Formula  Space group  Case  Method  Result
Zr3IrGa5  No. 189  -  DFT-PBEsol  density of states N(E) averaged over approximately EF ± 0.2 eV 0.391 states/eV per atom; GH 75.92 GPa; aggregate Young's modulus Y (VRH) 193.0 GPa; elastic constant C11 214.8 GPa; elastic constant C12 91.49 GPa; elastic constant C13 106.7 GPa
Ta2CrIr  No. 123  P = 8 GPa  HSEsol  calculated energy band gap 0.00 eV
MoSi2-type Ti2Pd  No. 139  (100) biaxial strain, ε = -3%  DFT-HSE06  lowest zone-center optical phonon frequency (negative if imaginary) 159.2 cm^-1
AgInTe2  No. 121  -  DFT-PBEsol  elastic constant C44 0.81 GPa; highest zone-center phonon frequency of the computed cell 211.1 cm^-1; Poisson's ratio from the Hill-averaged bulk and shear moduli 0.354
Hf3Ge3N8  R-3m  -  DFT-PBEsol  formation energy per atom -0.76 eV/atom
Hf4TeSe3  C2  -  DFT-HSE06  calculated energy band gap 0.00 eV
Mg3Sc2Os  No. 123  -  DFT-HSE06  calculated energy band gap 0.00 eV
NiO  No. 166  uniaxial [11-20] strain of -2.25%  r²SCAN+SOC  magnetic moment per atom 0.00 μB/atom